SrPdIn2Ga2 (Cmc21) by SOGGA11 -> enthalpy of formation -0.46 eV per atom
ZrRh5Si (P4/mmm), Ag substituting for Rh (11-fold site), 1 in 20 by r2SCAN+rVV10 -> DOS within ~0.4 eV of EF 0.768 states/eV per atom